compound, symmetry, method, result
Na2PbRh2O6, C2/m, DFT-r2SCAN, electric field gradient V_zz at Rh -2.11 ×10²¹ V/m²; electric field gradient asymmetry η at the rhodium nucleus 0.72
ZnMnTiS4, Imma, DFT-r2SCAN, plasma energy ħω_p 1.72 eV; r.m.s. Fermi speed 2.77 ×10⁵ m/s; figure of merit ρ_0λ 47.0 ×10⁻¹⁶ Ω m²; lowest plasma frequency ω_p 1.59 eV; largest principal plasma frequency 1.83 eV; product of bulk resistivity and mean free path (ρ_0λ) along the optimal axis 41.5 ×10⁻¹⁶ Ω m²
Ce2 Cl2 I3, "C2/m, #12", r²SCAN+U, magnitude of the Ce spin magnetic moment with spin-orbit coupling 1.35 μ_B
Fe1 Nb1 Rh2, "P4/mmm, #123", DFT-r2SCAN, real part of the relative permittivity at 633 nm 16; ε_2 at 633 nm 49
C3 Ti5 Zr1, "C2/m, #12", DFT-r2SCAN, volume per atom 13.8 Å^3/atom
Ga2 Mg4 Zn1, "R-3m, #166", DFT-r2SCAN, L* value 90; color coordinate a* -2; CIELAB b* 2; CIELAB chroma C* 3
B6 Ni12 Sc1, "R-3m, #166", DFT-r2SCAN, reflectance at 450 nm 48 %; reflectance at 550 nm 50 %; reflectance at 633 nm 56 %; reflectance at 650 nm 57 %
Zn4Ga5Al, P-1, DFT-r2SCAN, elastic constant C24 -15.4 GPa; elastic constant C25 -0.5 GPa; elastic constant C26 -13.6 GPa; elastic constant C34 -14.1 GPa; elastic constant C35 15.9 GPa; elastic constant C36 -5.3 GPa
Ag1 B1 Se2, "Cc, #9", DFT-r2SCAN, calculated VBM–CBM gap 1.37 eV
Pr2 Rb2 Se6 U1, "C2/m, #12", r²SCAN+rVV10, net non-4f magnetic moment 0.00 μB per formula unit
C1 Ge1 Sb1 Y4, "Cmcm, #63", DFT-r2SCAN, N(E_F) 0.54 per eV per atom
Al1 Fe1 Mn2, "Imm2, #44", DFT-r2SCAN, shortest Mn–Fe distance 2.50 angstrom; shortest Mn–Mn bond length 2.56 angstrom; shortest Fe–Al distance 2.58 angstrom